First-principles data

[r2SCAN+rVV10] C₄H₇N₅O (space group P1̄, triclinic): ΔHf = -0.24 eV/atom
[r2SCAN+rVV10] SO₂Cl₂ (space group Fdd2, orthorhombic): average Bader charge of S = 2.93 e, average Bader charge of Cl = -0.17 e, average Bader charge of O = -1.29 e
[r2SCAN+rVV10 shifted to the HSE06 gap] LaAlTe2 (space group Pm): refractive index in the long-wavelength limit = 3.86, high-frequency dielectric constant = 14.9, optical constant n at 589 nm = 4.13, long-wavelength birefringence = 0.832, Δn at 589 nm = 1.407, lowest photon energy with direct absorption coefficient α_dir ≥ 1 μm⁻¹ = 0.93 eV
[DFT (r2SCAN)] NdMo2SbO9 (space group C2/c): electron effective mass at 2° from [101̄] = 2.5 m_0, electron effective mass at 11° from [101] = 3.5 m_0, effective electron mass in the b direction = 4.2 m_0